Computed values

1. tetragonal SrMg$_2$Cu$_2$ (I4/mmm, tetragonal): optB88-vdW density of states within about 0.2 eV of the Fermi level 0.564 states/eV per atom
2. hexagonal Fe$_3$PbSi$_2$ (P$\bar{6}$m2, hexagonal): DFT-HSE06 density of states within about 0.2 eV of the Fermi level 0.326 states/eV per atom, spin polarisation near the Fermi level 1.98 %, largest spin moment on one atom 2.922 μB
3. cubic RuPt (Pm$\bar{3}$m, cubic): rSCAN density of states within about 0.2 eV of the Fermi level 1.306 states/eV per atom, mean Fermi velocity 4.352 10⁵ m/s
4. hexagonal palladium monotelluride: DFT (LDA) density of states within about 0.2 eV of the Fermi level 0.495 states/eV per atom, mean Fermi velocity 5.970 10⁵ m/s